DFT results

| compound | symmetry | system | theory | remark | density of states within about 0.4 eV of the Fermi level [states/eV per atom] | spin polarisation near the Fermi level [%] | net spin moment of the cell [μB] | largest spin moment on one atom [μB] |
|---|---|---|---|---|---|---|---|---|
| Zr$_{2}$Fe$_{3}$Ni | P6$_{3}$/mmc | neutral zirconium vacancy defect (Vac$_\text{Zr}$), calculated in a cell of 36 atoms | BEEF-vdW | doubtful | 1.004 | 1.44 | 0.478 | 1.773 |